compound  symmetry  case  method  remark  E_b(solute–vacancy), with E_b > 0 for attraction [eV]
TaTiN2  I41/amd, no. 141  In diffusing by the vacancy mechanism, ordered alloy, substitutional on the N site, paired with a N vacancy  RPBE on r²SCAN geometries  not checked against measurements  0.74
OsAl  Pm-3m  Mo migration by the vacancy mechanism, on Al's site, paired with a vacancy of Al  DFT (r2SCAN)  not checked against measurements; in the lowest pair an atom of Os has filled the Al vacancy and left its own site empty  0.08
IrO2 (iridium oxide)  P42/mnm, no. 136  Mg diffusing by the vacancy mechanism, substituting for Ir, as a complex with a vacant Ir site  DFT (r2SCAN)  not checked against measurements; a structure wasn't relaxed in its final electronic state  0.02
Ti5Si3 (pentatitanium trisilicide)  P63/mcm, no. 193  K diffusing by the vacancy mechanism, substituting for Ti, as a complex with a vacant Ti site  DFT (r2SCAN)  not checked against measurements  0.54
AlSc  Pm-3m, no. 221  Cr diffusing by the vacancy mechanism, substituting for Al, as a complex with a vacant Al site  PBEsol on r²SCAN geometries  not checked against measurements  -0.08
RuSi (ruthenium monosilicide)  Pm-3m, no. 221  Na diffusing by the vacancy mechanism, substituting for Ru, as a complex with a vacant Ru site  RPBE on r²SCAN geometries  not checked against measurements  0.20
Ti2CN  I41/amd  Li migration by the vacancy mechanism, an ordered alloy, on Ti's site, paired with a vacancy of Ti  DFT (r2SCAN)  not checked against measurements  -0.12
RhAl (rhodium aluminide)  Pm-3m, no. 221  Nb diffusing by the vacancy mechanism, substituting for Al, as a complex with a vacant Al site  optB86b-vdW on r²SCAN geometries  not checked against measurements  0.15
NbN (niobium nitride)  P-6m2, no. 187  Os diffusing by the vacancy mechanism, substituting for N, as a complex with a vacant N site  PBEsol on r²SCAN geometries  not checked against measurements; may not be converged with the cell's size  1.94
IrSi (iridium monosilicide)  Pnma, no. 62  In diffusing by the vacancy mechanism, substitutional on the Si site, paired with a Si vacancy, b < a < c setting  PBEsol on r²SCAN geometries  not checked against measurements  0.34
VN (vanadium nitride)  P-6m2, no. 187  Ir diffusing by the vacancy mechanism, substituting for V, as a complex with a vacant V site  RPBE on r²SCAN geometries  not checked against measurements  0.77
NbC (niobium carbide)  Fm-3m, no. 225  Rh diffusing by the vacancy mechanism, substituting for Nb, as a complex with a vacant Nb site  DFT (r2SCAN)  not checked against measurements  0.26
ZrC (zirconium carbide)  Fm-3m, no. 225  Mn diffusing by the vacancy mechanism, substituting for C, as a complex with a vacant C site  PBEsol on r²SCAN geometries  not checked against measurements  0.55
TiSi2  Fddd  K migration by the vacancy mechanism, on Si's site, paired with a vacancy of Si, axes a < b < c  PBEsol on r²SCAN geometries  not checked against measurements  1.70
Ti3SiC2  P63/mmc  V migration by the vacancy mechanism, on Si's site, paired with a vacancy of Si  RPBE on r²SCAN geometries  not checked against measurements  -0.02
TaB2  P6/mmm  Mn migration by the vacancy mechanism, on Ta's site, paired with a vacancy of Ta  optB86b-vdW on r²SCAN geometries  not checked against measurements  -0.02